gaseous SnH(NMe2), name: (dimethylamido)hydridotin | ωB97X-D3(BJ) | centre-to-ligand Sn–H distance: 1.773 Å | R_Sn–N: 2.009 Å | H–Sn–N interatomic angle: 92 degrees
gaseous SnH2Br2, name: dibromodihydridotin | ωB97X-D3(BJ) | centre-to-ligand Sn–H distance: 1.690 Å | centre-to-ligand Sn–Br distance: 2.447 Å | Br-Sn-Br bond angle: 107 degrees | Br–Sn–H interatomic angle: 108 degrees | H-Sn-H bond angle: 117 degrees